DFT results

We ran PBE on RbKRhF6 (rubidium potassium rhodium fluoride) (space group F-43m) (+1.5% uniaxial strain along [001], other dimensions held) and found that its total magnetic moment per atom is 0.1 μ_B/atom.
When Al5GaP6 (aluminum gallium phosphide) (space group P31m) (-0.8% biaxial strain in the (0001) plane) is calculated with PBEsol, the energy relative to the unstrained structure is 1.582 meV/atom and the average in-plane stress (σxx + σyy)/2 (tensile > 0) is -1.547 GPa.
When Cr2MoO9 (chromium molybdenum oxide) (space group P4/mmm) is calculated with r2SCAN (remark: doubtful: it includes the strain energy of another functional's geometry), the ΔEf is -1.4 eV per atom.
We ran r2SCAN on KLaHfO4 (potassium lanthanum hafnium oxide) (space group P4/nmm) and found that its ΔEf is -3.4 eV per atom.